| crystal | theory | remark | activation energy from the adsorbed reactant [eV] |
|---|---|---|---|
| the reaction PH* → H* + P* on Rh(211) | r2SCAN+rVV10//rev-vdW-DF2 | the same calculation in rev-vdW-DF2 missed its lab check; the slab's lower magnetic state isn't used | 0.22 |